Computed values

## (11-20) C1 Cr1 Mo1 N1 surface (P3m1, #156), 5.6 Å thin film
BEEF-vdW results
remark: doubtful: it includes the strain energy of another functional's geometry
surface energy σ: 2.8 J/m²

## Hf2 N2 Zr1 (R3m, #160), H$_{N}$ (next to 3 Hf and 3 Zr), 1/14 substitution
PBEsol results
ΔE$_{sub}$: 3.3 eV